Computed values

## CdHgSeTe in Pm
Stillinger-Weber (force field) results
Hill shear modulus: 19.89 GPa
Young's modulus (Voigt–Reuss–Hill average): 52.28 GPa
Poisson's ratio (Voigt–Reuss–Hill average): 0.314
longitudinal sound velocity v<sub>l</sub> (polycrystalline): 3.237 km/s
transverse acoustic velocity v<sub>T</sub> in polycrystalline form: 1.685 km/s
elastic Debye temperature θ<sub>D</sub>: 179.1 K